First-principles data

1. Ba2IrZnN (P4/mmm), +2% uniaxial strain along [110], other dimensions held: r2SCAN density of states within about 0.2 eV of the Fermi energy 0.459 states/eV per atom, E(ε) − E(0) 2.131 meV per atom, axial stress under uniaxial loading (tensile positive) 1.297 GPa